{"compound": "germanium", "system": "pair made of substitutional S and the O interstitial (S_Ge–O_i), at the measured lattice, charge 0, C1 symmetry, atom: the defect's O, with 2 Ge as neighbours", "method": "r2SCAN meta-GGA", "∠(Ge–O–Ge) [°]": 131}